| Formula | Space group | Case | Functional | Remark | CBM effective mass [m_e] |
|---|---|---|---|---|---|
| trigonal PdLi2I6 | P-31m, No. 162 | - | SCAN | doubtful | 1.94 |
| tetragonal Ag2SiAs2 | I-42d, No. 122 | - | r²SCAN+D3(BJ)-ATM | - | 0.22 |
| monoclinic IrIBr2 | C2, No. 5 | - | rev-vdW-DF2 | - | 0.89 |
| rhombohedral PbGa2Br6 | R3, No. 146 | - | r²SCAN+D3(BJ) | - | 0.51 |
| orthorhombic ordered In0.5Ga0.5S0.5Se0.5 | Pmn2_1, No. 31 | - | PBEsol | - | 0.24 |
| tetragonal AuCuCs2Br6 | I4/mmm, No. 139 | - | r2SCAN | - | 0.33 |
| La2SeF2Cl2 | R-3m | sheet, 2 layers | HSE06+D3 | - | 0.50 |
| C3NH5Br | P-1 | sheet, 2 layers | r²SCAN+D3(BJ) | doubtful | 2.79 |
| monoclinic Pb3S2Se | P2_1/m, No. 11 | - | WC | - | 0.14 |
| hexagonal B6P5N | P-62m, No. 189 | - | GFN1-xTB (tight binding) | - | 0.23 |
| monoclinic AgScSr2Te4 | P2/m, No. 10 | - | MN15-L | - | 0.44 |
| tetragonal CsIF | I4/mmm, No. 139 | - | mBEEF | - | 1.29 |
| orthorhombic ZnBeTeSe | Pmc2_1, No. 26 | - | PBEsol | - | 0.30 |
| monoclinic NbRhO4 | P2/c, No. 13 | - | BEEF-vdW | - | 0.76 |
| Cu2Al2STe3 | C2 | - | r2SCAN | - | 0.22 |
| rhombohedral NiRuTa2Si2 | R3m, No. 160 | - | r²SCAN+rVV10 | doubtful | 0.25 |
| RbLiGeF6 | P312 | - | r²SCAN+D3(BJ) | - | 0.66 |
| tetragonal BiGaPt2Hf2 | I-42d, No. 122 | - | WC | - | 0.66 |
| orthorhombic TlLi2AsSe2S2 | Fmm2, No. 42 | - | LDA | - | 0.38 |
| tetragonal AuAgCs10O4Te2 | I4/mmm, No. 139 | - | HSE06 | - | 0.57 |
| monoclinic Ga6Te2Se3S | Cm, No. 8 | atomically thin sheet, 1L | r²SCAN+D3(BJ) | - | 0.33 |
| orthorhombic scandium oxychloride | Pmmn, No. 59 | atomically thin sheet, 1L | r²SCAN+rVV10 | - | 1.25 |
| monoclinic PtZrSSe3 | Pm, No. 6 | atomically thin sheet, 3-layer | r²SCAN+D3(BJ) | doubtful | 0.60 |
| orthorhombic ordered CsMgZn3As0.5P2.5 | Fmm2, No. 42 | - | r2SCAN | - | 0.25 |
| rhombohedral ordered Mg0.4Zn0.6Se0.4Te0.6 | R3m, No. 160 | - | r2SCAN | - | 0.16 |
| CsRbPb2Br6 | P4/mmm | - | r2SCAN | - | 0.22 |
| orthorhombic MgTeMoO6 | P2_12_12, No. 18 | - | HISS+SOC | - | 1.47 |
| monoclinic AuKBr3 | C2/m, No. 12 | - | PBEsol | - | 0.20 |
| monoclinic ordered GaTa0.25Nb0.75O4 | C2, No. 5 | - | r2SCAN | - | 1.11 |
| rhombohedral ScRbTe2 | R-3m, No. 166 | - | r²SCAN+D3(BJ)-ATM | - | 0.64 |
| rhombohedral Sb2STe2 | R-3m, No. 166 | - | HSE06+D3 | - | 0.09 |
| monoclinic silver tetrachloroaurate | C2/c, No. 15 | atomically thin sheet, 2-layer | optB88-vdW | - | 1.68 |